Computed values

## Zr(NEtMe)4 adsorbed on α-cristobalite SiO2(101) with 4.9 Si-CH3 per nm², coverage 0.61 per nm², intact
r2SCAN+rVV10 results
remark: not checked against measurements
adsorption energy (negative if bound): -0.64 eV

## Hacac adsorbed on Si-terminated MnP-type RhSi(011) (axes b < a < c), Hacac: acetylacetone (enol)
rev-vdW-DF2 results
remark: this method missed its lab check
adsorption energy (negative if bound): -1.43 eV
formation energy (against CH4(g), H2O(g) and H2(g)): 3.87 eV